First-principles data

NbAu2 intermetallic (space group P6/mmm), (10-10) facet, 12.0 Å film by WC (remark: doubtful: it includes the strain energy of another functional's geometry) -> surface energy σ 2.2 J m-2
antiperovskite Rb3AuO, neutral H interstitial defect, 40-atom cell, from the pure elements by DFT-LDA -> formation energy 0.4 eV
Ta2Ni3 (space group P4/nmm), V substituting for Ta (10-fold site), 1 in 16 by HSE -> substitution energy 0.7 eV
ScAuCuGa (space group F-43m), (110) surface, 6.7 Å film by HSE -> calculated Eg 0.0 eV
hafnium niobium silicide HfNb2Si2 (space group P4/mbm), (100) facet, 6.8 Å film by MS0 -> N(E) within ~0.2 eV of EF 0.988 states/eV per atom
rubidium gold silicide RbAu3Si (space group R3) by HSE -> calculated maximum bandgap in the neighbourhood of the Fermi energy 0.264 eV, calculated energy gap between occupied and unoccupied states 0.264 eV
Zr2AgIn intermetallic (space group P4/mmm) by GGA-PBEsol -> N(E) within ~0.4 eV of EF 0.786 states/eV per atom
ZrAgAl intermetallic (space group P-6m2), (11-20) facet, 4.5 Å film by HSE (remark: doubtful: it includes the strain energy of another functional's geometry) -> surface energy σ 1.6 J m-2